Calculated properties

Within r2SCAN meta-GGA, Si substituting for Ge in BaMg2AgGe (I4mm) (1 in 5) is found to have a density of states within about 0.4 eV of the Fermi level of 0.418 states/eV per atom. Neutral V_Sn (site 3 of 3) in Sn₃GeSi₆ (Cm) (30-atom cell) was studied in LAK, where its density of states within about 0.4 eV of the Fermi level equals 0.150 states/eV per atom.